First-principles data

- rubidium magnesium cadmium arsenide (Rb2MgCdAs2) (P-4m2): PBEsol formation energy from the elements -0.5 eV/atom
- wurtzite BeS: PBEsol mean atomic volume 14 Å^3/atom